Calculated properties

Q: What does r2SCAN+rVV10 give for wurtzite AlN co-doped with Ca (8.33% of cation sites) and Ti (8.33% of cation sites) (unstressed, disorder represented by a single Al$_{40}$Ca$_4$Ti$_4$N$_{48}$ quasirandom cell)?
A: The crystal density is 3.311 g cm⁻³, the effective frequency of polar phonons polarised perpendicular to c is 624 cm⁻¹ and the effective polar phonon frequency for E ∥ c is 547 cm⁻¹.

Task: estimate the r2SCAN+rVV10 result for monoclinic (P21/c) ZrO$_2$ with Ga on 3.12% and Sc on 3.12% of cation sites and compensating vacancies on 1.56% of O sites (unstressed, disorder represented by a single Zr$_{30}$GaScO$_{63}$ quasirandom cell).
Answer: crystal density 5.744 g cm⁻³ and effective frequency of the polar lattice vibrations 345 cm⁻¹